Computed values

[DFT-r2SCAN] gallium zinc oxide (amorphous, 5 Ga per 1 Zn), Ga atom (bonded to 5 O; to 4 O without the defect; 2.32 Å from the defect) at interstitial H (charge +1; as a hydroxyl; nearest metals Ga at 2.3 Å, Ga at 2.3 Å, Ga at 2.5 Å, Ga at 3.3 Å and Ga at 3.3 Å) (remark: such values missed their lab check; a learned potential made the glass): ⁷¹Ga quadrupole coupling constant (C_Q) = 15.8 MHz, quadrupolar asymmetry = 0.82
[r²SCAN with semicore states] amorphous Ga2O3, Ga atom (bonded to 5 O at 1.87 to 1.99 Å), quenched sample no. 8, free of defects (remark: such values missed their lab check; a learned potential made the glass; the sign means little, as η is near 1): ⁷¹Ga quadrupole coupling constant (C_Q) = 24.0 MHz
[DFT-r2SCAN] indium gallium oxide (amorphous, 1 In per 5 Ga), Ga atom (bonded to 4 O; 2.84 Å from the defect) at an O vacancy holding one H (charge -1; as H on metal; the missing O was bonded to 1 In and 2 Ga; nearest metals Ga at 1.3 Å, Ga at 1.8 Å, In at 2.4 Å, Ga at 3.1 Å and Ga at 3.6 Å) (remark: such values missed their lab check; a learned potential made the glass; the structure isn't a minimum in HSE06; it may ionize in a larger cell; metals trap two of the electrons, and in HSE06 such forms are almost never as stable as charge +1): ⁷¹Ga quadrupole coupling constant (C_Q) = 18.5 MHz, quadrupolar asymmetry = 0.89
[HSE06 on r²SCAN geometries] amorphous InGaZnO_x (In/Ga/Zn molar ratio 2/3/1), Ga atom (bonded to 4 O; 3.39 Å from the defect) at interstitial H (charge -1; as a hydroxyl; nearest metals Ga at 2.6 Å, Ga at 2.6 Å, Ga at 2.8 Å, Ga at 3.4 Å and Zn at 3.4 Å) (remark: such values missed their lab check; a learned potential made the glass; it may ionize in a larger cell; metals trap two of the electrons, and in HSE06 such forms are almost never as stable as charge +1): ⁷¹Ga quadrupole coupling constant (C_Q) = 26.7 MHz
[HSE06 on r²SCAN geometries] amorphous InGaZnO_x (In/Ga/Zn molar ratio 1/3/2), Ga atom (bonded to 4 O; 3.78 Å from the defect) at interstitial H (charge -1; as H on metal; nearest metals In at 1.9 Å, Ga at 1.9 Å, Zn at 2.0 Å, Ga at 3.1 Å and Ga at 3.3 Å) (remark: such values missed their lab check; a learned potential made the glass; usually not the lowest form at this charge): ⁷¹Ga quadrupole coupling constant (C_Q) = -23.6 MHz
[r²SCAN with semicore states] gallium zinc oxide (amorphous, 2 Ga per 1 Zn), Ga atom (bonded to 4 O at 1.81 to 1.89 Å), quenched sample no. 5, free of defects (remark: such values missed their lab check; a learned potential made the glass): ⁷¹Ga quadrupole coupling constant (C_Q) = 17.9 MHz
[r²SCAN with semicore states] amorphous InGaZnO_x (In/Ga/Zn molar ratio 1/4/1), Ga atom (bonded to 5 O at 1.87 to 2.05 Å), quenched sample no. 5, free of defects (remark: such values missed their lab check; a learned potential made the glass; the sign means little, as η is near 1): ⁷¹Ga quadrupole coupling constant (C_Q) = -5.9 MHz